compound & symmetry & theory & remark & formation energy referenced to the R-3c phases of Y2C3N6 and Bi2C3N6 [meV atom⁻¹] \\
\hline
YBiC3N6 & R3c & DFT (LDA) & doubtful: it includes the strain energy of another functional's geometry & -1.753 \\
Y3BiC6N12 & R3, #146 & BEEF-vdW & doubtful: it includes the strain energy of another functional's geometry & -1.884 \\